First-principles data

Co2SbAsS2 (P2_1); MS1; computed VBM–CBM gap: 0.95 eV
Cd2GeSiAs4 (I-4); r²SCAN; CBM effective mass: 0.05 m_e
SnGeTi2O6 (Pm); HSE03; computed VBM–CBM gap: 3.10 eV
ScHf2N (Cmmm); r2SCAN+SOC; ΔEf: -0.98 eV atom⁻¹